Calculations on CsPS$_3$ [Immm, #71] with r2SCAN meta-GGA yield a V/N of 31.5 Å³ per atom.

Calculations on SnPb$_2$GeAs$_4$ [I$\bar{4}$, #82] with PET-MAD-S 1.6 (machine-learned potential) yield a V/N of 28.6 Å³ per atom.

With AM05, we obtain for Ga$_2$Te$_5$ [I4/m, #87] a V/N of 31.3 Å³ per atom.

With DFT (PBEsol), we obtain for BiIrBa$_2$O$_6$ [P$\bar{1}$, #2] a V/N of 15.0 Å³ per atom.